Computed values

compound, symmetry, case, functional, remark, result
amorphous In-Zn-O with In:Zn = 1:1, -, "Zn atom (bonded to 3 O; to 4 O without the defect; 1.97 Å from the defect) at an O vacancy with one H 2.3 Å away (charge -1; as H on metal; the missing O was bonded to 1 In and 3 Zn; the metals nearest to the vacant site are In at 1.9 Å, Zn at 2.0 Å, Zn at 2.2 Å, Zn at 2.2 Å and In at 3.0 Å)", HSE06 on r2SCAN geometries, "such values missed their lab check; a learned potential made the glass; it may ionize in a larger cell; metals trap two of the electrons, and in HSE06 such forms are almost never as stable as charge +1", nuclear quadrupole coupling constant C_Q of ⁶⁷Zn -13.3 MHz
reaction MoCp(CO)2(NO)* → Mo(CO)2(NO)* + (Cp)* on Mo(111), -, -, harmonic transition-state theory on RPBE//rev-vdW-DF2, "an adsorbate's ring lies on the surface, and has nearly left its metal; it probably has a faster way to split", log10 of the forward rate constant in s⁻¹ at 200 °C 7.5; log10 of the forward rate constant in s⁻¹ at 300 °C 8.6; log10 of the forward rate constant in s⁻¹ at 400 °C 9.4
the reaction TaBr5* + H* → TaBr4* + HBr* on Al-terminated Al3Ta(110) precovered with 17.2 H per nm², -, 1.4 nm² cell, rev-vdW-DF2, "this method missed its lab check on clean surfaces' barriers; the barrier may be too high, as the path starts above the reactants' lowest state; the layer rearranges into a higher form than its reference, and a lower one may exist; close to its periodic image, so may depend on the cell's size; the search may have missed a lower arrangement of the layer; may include a further rebuilding of the surface; the path's real top is probably higher; only an estimate, as no saddle converged; the clean surface's value is doubtful", "transition-state destabilization relative to the clean surface, both energies referenced to the gas (positive = less stable) 3.86 eV"
wurtzite GaN, P63mc, "Mg on Ga's site next to P on N's site, charge 0, spin 1/2, about C3v symmetry, nucleus: N with 3 Ga at 1.91 to 1.93 Å and 1 Mg at 1.99 Å, 3.28 Å from the atom with the most spin, mean of 3 alike", PBEsol on HSE06 geometries, -, isotropic hyperfine parameter A_iso of ¹⁴N 4.15 MHz; dipolar hyperfine coupling T of ¹⁴N (A∥ = A_iso + 2T) 3.49 MHz; C_Q(¹⁴N) -1.82 MHz; Voronoi atomic spin population ρ 0.069 electrons
B1 MgO, -, "Fe on the Mg site, charge +2, spin 2, about D4h symmetry, nucleus: Mg with 6 O at 2.05 to 2.16 Å, 3.01 Å from the atom with the most spin, mean of 8 alike", HSE06, the isotropic part lacks core polarization, ²⁵Mg Fermi contact term a_iso -0.17 MHz; anisotropic ²⁵Mg hyperfine coupling constant b (A∥ = a + 2b) -0.18 MHz
reaction HfCpCl2* → HfCl2* + (Cp)* on Hf/N-terminated HfN(100), -, -, RPBE//rev-vdW-DF2, this method puts whole depositions too far uphill, ΔE_r (each adsorbed species calculated separately) 0.53 eV
"fluorinated rutile GeO2(110), with 5.6 terminal F and 5.6 bridging F per nm², after replacing 5.6 O per nm² by 2 F each", -, 1.07 nm² cell, r2SCAN+rVV10, "a rebuilt layer, which a real surface needn't reach; sensitive to the slab's thickness", average F–Ge distance for added F with 1 bonded Ge neighbours 1.683 Å
amorphous In-Zn oxide (In:Zn = 5:1), -, "O atom (bonded to 3 In and 1 Zn; 3.78 Å from the defect) at an O vacancy (charge 0; the missing O was bonded to 2 In and 1 Zn; nearest metals In at 1.2 Å, In at 2.1 Å, Zn at 2.2 Å, Zn at 3.1 Å and In at 3.4 Å)", r²SCAN, "such values missed their lab check; a learned potential made the glass; the sign means little, as η is near 1", C_Q(¹⁷O) -2.97 MHz; asymmetry η_Q of the quadrupole coupling tensor 0.93
amorphous indium gallium zinc oxide with an atomic ratio of In:Ga:Zn = 1:1:2, -, "O atom (neighbours Ga at 1.97 Å (which has 4 O), Ga at 1.98 Å (4 O), Zn at 1.99 Å (4 O), In at 2.31 Å (5 O); 1.99 Å from the defect) at an O vacancy (charge +2; the missing O was bonded to 1 Ga and 3 Zn; nearest metals Zn at 1.7 Å, Zn at 2.4 Å, Ga at 2.4 Å, Zn at 3.0 Å and Ga at 3.3 Å)", LAK with a full core hole on r2SCAN geometries, such values missed their lab check; a learned potential made the glass; includes a lasting rearrangement of the glass, "O K-edge XANES onset shift (same atom, with defect minus without) 0.17 eV; E_centroid(with defect) − E_centroid(without defect) for the same atom's O K-edge absorption 0.17 eV"
InGaZnO4, P2/m, "Hf on In's site next to Li on Zn's site, Ga and Zn ordered in rows, charge +1, spin 1/2, on the In site with 6 O at a mean 2.19 Å, about C1 symmetry, nucleus: Hf with 7 O at 2.05 to 2.36 Å, part of the defect, 4.34 Å from the atom with the most spin", PBEsol on HSE06 geometries, the isotropic part lacks core polarization, ¹⁷⁷Hf isotropic hyperfine parameter a_iso -1.91 MHz; dipolar ¹⁷⁷Hf hyperfine coupling constant T (A∥ = a_iso + 2T) 0.10 MHz
aqueous cleavage of the Sn-O bond of Sn(CH3)(OH)2-OSn(OH)2CH3 (a cluster model of a tin-oxo resist) by two HF, -, "3 extra explicit H2O, [etchant] = 1 M (pre-associated), not the lowest path found, metal first coordinates the incoming group", PBE0-D3(BJ)/SMD//B3LYP-D4, "this method missed its lab check; the metal has fewer neighbors than in many solids, so may react far more easily than its film; the metal may hold too few waters; ωB97M-V's barriers on metals are below measured ones; forms with a further bridge, which can be much lower, were left out", maximum Gibbs energy rise from the reactants or any minimum to a later transition state at 25 °C 29.6 kJ mol⁻¹
amorphous Ga-Zn-O with Ga:Zn = 1:2, -, "O atom (neighbours Ga at 1.84 Å (which has 4 O), Zn at 1.92 Å (4 O), Zn at 1.92 Å (4 O)), pristine, quenched model 6", HSE06 ΔSCF on r2SCAN geometries, not checked against measurements; a learned potential made the glass, O 1s core-level binding energy shift relative to the O average in the defect-free film -0.39 eV
OH-terminated amorphous Al2O3 (7.2 OH nm⁻²), -, "C atom (bonded to H and 2 C; one of 5 alike) of intact adsorbed benzaldehyde, areal coverage of 0.90 per square nanometer", r2SCAN ΔSCF on r2SCAN+rVV10 geometries, "not checked against measurements; one small patch, and a learned potential made the glass; the surface is metastable, as it has a lower form", "initial-state part of the C 1s shift (relative to C bonded to H and 2 C in gaseous benzaldehyde, a mean over 5 such atoms) 0.84 eV"
the gas-phase protolysis Ga(C2H5)F2 + HF → GaF3 + C2H6, -, -, PW6B95-D3(BJ)//ωB97X-D3(BJ), -, Δ_rH(298 K) -60.6 kJ mol⁻¹
wurtzite CdSe (P63mc) with Ga on 2.78% of the Cd sites (4.9×10²⁰ cm⁻³), -, "periodic array of neutral dopants, at the undoped r2SCAN+rVV10 lattice, no spin-orbit coupling", r²SCAN, the same calculation in HSE06 missed its lab check, calculated dopant-induced band-gap change ΔE_g between host-derived band edges -0.083 eV
a free-standing (110) film of 10 cation layers cut from rock salt (Fm-3m) ZnO, -, "2×2 cell, with 5 H2O taken up on each face per 51 Å² cell", r2SCAN on r2SCAN+rVV10 geometries, the same calculation in r2SCAN+rVV10 missed its lab check, "E_surf (mean of both faces, relative to the crystal and free H2O at 0 K) -0.50 J m⁻²; binding energy per adsorbed H2O relative to the pristine film (negative for favorable binding) -1.444 eV"
bixbyite Y2O3, -, "vacancy-Al pair (V_O–Al_Y), charge -1, spin 1/2, on the Y site with 6 O at a mean 2.28 Å, about C1 symmetry, nucleus: Y with 5 O at 2.18 to 2.34 Å, 4.12 Å from the atom with the most spin", PBEsol on HSE06 geometries, "hardly checked against measurements for such a metal; the orbital term is left out, and may be large; the isotropic part lacks core polarization", A_iso(⁸⁹Y) -70.9 MHz; ⁸⁹Y dipolar hyperfine coupling constant T (A∥ = A_iso + 2T) -4.94 MHz
monoclinic ZrO2, P21/c, "Ca on Zr's site next to Cl on O's site, charge -2, spin 1/2, on the O site with 3 Zr at a mean 2.09 Å, about C1 symmetry, nucleus: Zr with 6 O at 2.05 to 2.29 Å and 1 Cl at 2.47 Å, with the most spin", PBEsol on HSE06 geometries, "hardly checked against measurements for such a metal; much of the isotropic part may be the PAW potential's error; the isotropic part is numerically unsure by about 3 MHz; the orbital term is left out, and may be large; the isotropic part lacks core polarization", ⁹¹Zr isotropic hyperfine coupling constant 29.1 MHz
the gas-phase protolysis RuOF3I + HI → RuOF2I2 + HF, -, -, transition-state theory with Eckart tunneling on ωB97M-V//ωB97X-D3(BJ), this method missed its lab check on rates, log₁₀ of the rate coefficient in cm³ molecule⁻¹ s⁻¹ at 100 °C in the high-pressure limit -19.9; log₁₀ of the rate coefficient in cm³ molecule⁻¹ s⁻¹ at 200 °C in the high-pressure limit -18.7; log₁₀ of the rate coefficient in cm³ molecule⁻¹ s⁻¹ at 300 °C in the high-pressure limit -17.8; log₁₀ of the rate coefficient in cm³ molecule⁻¹ s⁻¹ at 400 °C in the high-pressure limit -17.1
gaseous AlF2Br, -, name: bromodifluoroaluminium, G0W0@ωB97X-D3(BJ)//ωB97X-D3(BJ), not checked against measurements, "E_B of occupied level 8 (numbered from the HOMO, degenerate levels grouped) 36.9 eV"
"dangling bond on a Ga atom bonded to three N, with O added, near the interface of Si3N4 on the polar orientations of GaN", -, "d = 0.6 Å into GaN, interface 1: Ga-polar GaN(0001)/Si3N4", r²SCAN, one site in one model; shallow levels aren't counted; a lower structure may be missing; the passivant also bonds to other atoms; the defect moves or rebonds away from this site, "stable defect charge at E_F − E_V = 0, with E_V that of GaN 0.00 e; stable charge state for the Fermi level at the GaN conduction band minimum -1 e"
"ABC-type thermal ALD of W on W(110) (A = WCl5, B = O2, C = CH3OH)", -, "doses: 10 Pa for 2 s then 100 Pa for 10 s then 100 Pa for 10 s, with 5 s purges", a mean-field microkinetic model on optB88-vdW//rev-vdW-DF2 (worse than guessing on published processes), "this model missed its lab check; saturation is unsure, as dense layers rebuild the surface; no growth of W, with solid W17O47 favoured; that may be false, as this functional puts deposition too far uphill", net W deposition per ALD cycle at 100 °C 0.00 atoms/nm²; net W deposition per ALD cycle at 200 °C 0.00 atoms/nm²; net W deposition per ALD cycle at 300 °C 0.00 atoms/nm²; net W deposition per ALD cycle at 400 °C 0.00 atoms/nm²
amorphous Nb2O5, -, "reaction Nb-O + H2S → Nb-SH + H-O of one molecule with one Nb-O bond, at one 3.39 Å bond picked for a low transition state, with the attacked Nb bonded to 5 O, and the leaving O to 2 Nb at angles of 113° and 134° to the bond", PBE0-D3(BJ) on r2SCAN+rVV10 geometries, a learned potential made the glass; the attacked bond doesn't fully break, calculated product-state energy gap of the cell at the Gamma point 3.87 eV
HfZrO4, Pc, "Al on Hf's site next to C on O's site, polar orthorhombic phase, Hf and Zr in alternate (001) planes, charge 0, spin 1/2, on the O site with 2 Hf and 1 Zr at a mean 2.11 Å, about C1 symmetry, nucleus: Hf with 7 O at 2.09 to 2.28 Å, 3.11 Å from the atom with the most spin", PBEsol on HSE06 geometries, the isotropic part lacks core polarization, ¹⁷⁷Hf isotropic hyperfine parameter a_iso 27.1 MHz; dipolar ¹⁷⁷Hf hyperfine coupling constant T (A∥ = a_iso + 2T) 1.36 MHz
gaseous Fe(cod), -, "name: (1,5-cyclooctadiene)iron", G0W0@ωB97X-D3(BJ)//ωB97X-D3(BJ), not checked against measurements; spin-contaminated, "E_B of occupied level 13 (numbered from the HOMO, degenerate levels grouped) 11.8 eV; E_B of occupied level 14 (numbered from the HOMO, degenerate levels grouped) 11.8 eV; E_B of occupied level 15 (numbered from the HOMO, degenerate levels grouped) 12.1 eV; E_B of occupied level 16 (numbered from the HOMO, degenerate levels grouped) 12.5 eV; E_B of occupied level 17 (numbered from the HOMO, degenerate levels grouped) 12.5 eV; E_B of occupied level 18 (numbered from the HOMO, degenerate levels grouped) 13.4 eV"
clean (0001) surface of hexagonal La2O3, -, "Cl atom (bonded to 2 La of the surface) of reacted Si2Cl6 (split into Cl4Si2 (on La and O) and 2 × Cl (on La)), areal coverage of 0.83 per square nanometer", r2SCAN+rVV10, other products may be lower, min. Cl-La bond length (to surface) 2.90 Å; longest Cl–La bond length to the surface 2.98 Å; vertical distance above the highest heavy atom of the adsorbate-free surface 1.8 Å
"otherwise H-covered Si(001)-2×1, with its top layer of Ge", -, "reaction Ga(C2H5)2* → GaH(C2H5)* + C2H4(g) (β-hydride elimination; the group's β H atom goes to the Ga atom that bore the alkyl) at the two atoms of one dimer (Ge-Ga(C2H5)2 and Ge-H), 2.36 nm² supercell", transition-state theory on RPBE//r2SCAN+rVV10, not checked against measurements, decimal log of the per-second rate constant for surmounting the reaction barrier at 400 °C 2.8; decimal log of the per-second rate constant for surmounting the reaction barrier at 600 °C 5.0; decimal log of the per-second rate constant for surmounting the reaction barrier at 800 °C 6.4; decimal log of the per-second rate constant for surmounting the reaction barrier at 1000 °C 7.3
MgF2(110), -, "ligand transfer F* + Al(CH3)3 → CH3* + AlF(CH3)2, which hands CH3 to a top Mg atom (originally bonded to 5 F; already with 1 CH3 in place of as many F), 1.58 nm² cell", ωB97M-V//r2SCAN+rVV10, not checked against measurements, E_ads of the reactant prior to reaction (more negative = stronger binding) -1.41 eV
Ge(100)-(2×1) slab with one OH at the same end of every dimer in a row and one H at the opposite end, -, "surface Ge atom (bonded to 3 Ge, and to O of the adsorbate; 1.7 Å below the adsorbate-free surface's top heavy atom) beside reacted CO (turned into CHO2 (with OH from the slab, on Ge)), areal coverage of 0.78 per square nanometer", r2SCAN ΔSCF on r2SCAN+rVV10 geometries, a 3p hole stands in for the 3d one; other products may be lower, "Ge 3d5/2 core-level binding energy (CLBE, from the surface's pre-adsorption vacuum level, aligned to one measured peak) 34.53 eV; ΔBE(Ge 3d5/2) vs. the substrate peak 0.69 eV; initial-state contribution to the Ge 3d5/2 core-level shift relative to the substrate peak 0.47 eV; Ge 3d5/2 core-level shift from the substrate line (final-state part only) 0.22 eV"
bare Ir(111), -, "Mo atom (in Cl4Mo; bonded to 4 Cl, and to 2 Ir of the surface) of the adsorbed product of the step MoCl5 → MoCl4* + Cl*, coverage 0.98 per nm²", RPBE ΔSCF on r2SCAN+rVV10 geometries, not checked against measurements; the product may have lower forms; about the mean of a spin-split line; less sure for a transition metal in a compound, Mo 3d5/2 core-level shift vs. Mo bonded to 6 C in gaseous molybdenum hexacarbonyl (adsorbate-free surface work function added) -0.64 eV
bixbyite In2O3, Ia-3, "Sn-N pair (Sn_In–N_O), minimum-energy configuration at every charge state", DD-r2SCAN, the pair may not be bound; not checked against measurements, "P_min (q = +2, E_F at VBM), lowest principal value of the elastic dipole tensor P_ij (P > 0 for expansion) -5.4 eV; elastic dipole P_mid (intermediate eigenvalue, positive for outward expansion of the crystal), charge +2, E_F = VBM 1.6 eV; largest eigenvalue of the defect force-dipole tensor at charge +2, with the Fermi level at the valence band edge (positive when the defect expands the lattice) 8.4 eV"
diamond cubic Si, Fd-3m, "Pt on Si's site next to Zn on Si's site, charge -1, spin 1/2, about Cs symmetry, nucleus: Si with 4 Si at 2.35 to 2.36 Å, 5.9 Å from the atom with the most spin, mean of 2 alike", r2SCAN on HSE06 geometries, sensitive to the k-mesh, Voronoi atomic spin population ρ 0.028 electrons